crystal	case	theory	remark	stable charge with the Fermi level at the VBM of amorphous In3GaZn2O8 [e]	stable charge with the Fermi level at the CBM of amorphous In3GaZn2O8 [e]
an O vacancy with added H near the interface of amorphous HfO2 on amorphous In3GaZn2O8	6.4 Å into the amorphous In3GaZn2O8 from interface 1	HISS	one site in one model; shallow levels aren't counted; the passivant doesn't stay bonded at the defect; a nearby site is lower; a lower state of another sort isn't counted	3	1
aluminum substituting for indium together with added hydrogen near the amorphous Al2O3/amorphous In3GaZn2O8 interface	0.1 Å into the a-Al2O3 from interface 1	hybrid DFT (HSE06)	one site in one model; shallow levels aren't counted; includes a wider rearrangement of the stack; its depth differs with its charge	3	1